Rb5Hg19 (No. 87), aluminum substituting for mercury (4-fold site), substitution level 1/19
functional: r2SCAN
substitutional energy: 0.8 eV

MgSc2In(110) slab (No. 47), film thickness 7.7 Å
functional: r2SCAN+SOC
WF: 4.0 eV

Cu2HgGeSSe3 (No. 8)
functional: PET-MAD-S 1.6 (machine-learned potential)
modulus of rigidity (Hill average): 23.89 GPa
Hill-averaged Young's modulus: 63.32 GPa
ν_H: 0.325
longitudinal acoustic velocity (polycrystalline average): 3.854 km/s
S-wave velocity of the polycrystalline material: 1.962 km/s
Debye temperature from elastic wave velocities: 232.3 K

CuBSe2 (No. 33)
functional: B1WC
theoretical maximum gap around the Fermi energy: 2.639 eV
theoretical gap between the highest occupied and lowest unoccupied levels: 2.639 eV